First-principles data

* RbIn4 (I4/mmm), (100) surface: r2SCAN meta-GGA work function 3.40 eV
* Pr4Mg5Ge6 (Cmc21), (130) surface: r2SCAN meta-GGA work function 3.02 eV
* cubic Al (aluminum) (Fm$\bar{3}$m), (111) surface plane: r2SCAN meta-GGA work function 4.09 eV [lab value: work function 4.25 eV (single crystal, (111) face, clean surface)]
* tetragonal Cu$_2$Y$_3$(210) surface (P4/mbm): r2SCAN meta-GGA work function 2.98 eV
* rhombohedral Sn$_2$Pd$_5$Mn$_3$(0001) surface (R$\bar{3}$m): r2SCAN meta-GGA work function 3.89 eV
* orthorhombic Al$_9$Co$_3$Y$_2$(110) surface (Cmcm), nonmagnetic calculation: r2SCAN meta-GGA work function 4.32 eV
* orthorhombic AlHo$_3$C$_3$(210) surface (Pmma): r2SCAN meta-GGA work function 2.94 eV
* triclinic Ga$_2$Mn(212) surface (P$\bar{1}$): r2SCAN meta-GGA work function 4.23 eV
* triclinic Pb$_2$Na$_{13}$(110) surface (P$\bar{1}$): r2SCAN meta-GGA work function 2.44 eV
* fcc iridium(331) surface (Fm$\bar{3}$m): r2SCAN meta-GGA work function 5.08 eV [lab value: Ir (Fm-3m): work function 5.2 eV]
* tetragonal Al$_2$Ag$_9$Ca(110) surface (I4$_1$/amd): r2SCAN meta-GGA work function 3.93 eV
* CaIrSn2 (Cmcm), (112) surface: r2SCAN meta-GGA work function 3.93 eV
* hexagonal SnZnCa(10$\bar{1}$2) surface (P6$_3$/mmc): r2SCAN meta-GGA work function 3.39 eV
* MoSi2-type PdTi$_2$(103) surface (I4/mmm): r2SCAN meta-GGA work function 4.18 eV
* MgTi4Co5 (R-3m), (0001) surface: DFT (PBEsol) work function 3.84 eV
* cubic ReNbTa$_2$(111) surface (Fm$\bar{3}$m): r2SCAN meta-GGA work function 3.67 eV
* tetragonal RhNi$_2$P(110) surface (I$\bar{4}$2m), nonmagnetic calculation: r2SCAN meta-GGA work function 4.99 eV
* TiTaRu2 (Fm-3m), (331) surface: r2SCAN meta-GGA work function 4.08 eV
* Mn3Fe (Pmmm), (012) surface: r2SCAN meta-GGA work function 4.46 eV
* tetragonal CoTa$_2$B$_2$(100) surface (P4/mbm): r2SCAN meta-GGA work function 4.53 eV
* tetragonal BeCu$_3$(101) surface (P4/mmm): r2SCAN meta-GGA work function 4.60 eV
* tetragonal Ru$_2$Ge$_3$(112) surface: r2SCAN meta-GGA work function 4.53 eV
* tetragonal Be$_3$Mn(112) surface (P4/mmm): r2SCAN meta-GGA work function 4.61 eV
* tetragonal AlCoFe$_6$(111) surface (P4/mmm): r2SCAN meta-GGA work function 4.20 eV
* cubic Al$_2$Fe$_6$B(111) surface (Fm$\bar{3}$m): r2SCAN meta-GGA work function 4.72 eV
* hexagonal OsV$_2$C(10$\bar{1}$2) surface (P6$_3$/mmc): r2SCAN meta-GGA work function 4.20 eV
* B19 CdMg(100) surface: r2SCAN meta-GGA work function 4.01 eV
* tetragonal NiYBC(001) surface (P4/nmm), nonmagnetic calculation: DFT (PBEsol) work function 3.18 eV
* tetragonal ZnLa$_2$Sb$_4$(111) surface (P$\bar{4}$m2): r²SCAN+rVV10 work function 3.77 eV
* orthorhombic TcVHf(001) surface (Imma): r2SCAN meta-GGA work function 3.80 eV
* tetragonal InPt$_7$Si$_2$(116) surface (I4/mmm): r2SCAN meta-GGA work function 5.19 eV
* hexagonal NiCo$_3$(10$\bar{1}$0) surface (P6$_3$/mmc): r2SCAN meta-GGA work function 4.76 eV